DFT results

CrB-type NbB (Cmcm), dilute Sc solute
functional: r2SCAN
ΔH_sol(Sc on Nb site): -0.45 eV
heat of solution of scandium on the niobium sublattice at the solubility limit: 0.17 eV
change in supercell volume on replacing one niobium atom with scandium: 1.9 Å³
solute–vacancy binding energy of Sc substituting for Nb: -0.15 eV